Formula, System, Theory, Remark, "log10 γ (reaction probability per gas-phase collision with the surface, no blocking by the layer, 300 °C)"
reaction MoCp(CO)2(NO)* → MoCp(CO)2* + NO* on Mo(110) precovered with 1.7 (Cp) per nm², simulation cell of 1.75 nm² in the surface plane, harmonic transition-state theory on RPBE//rev-vdW-DF2, "the barrier may be too high, as the path starts above the reactants' lowest state; may be too fast, as any rise to the separated fragments isn't counted", 0.0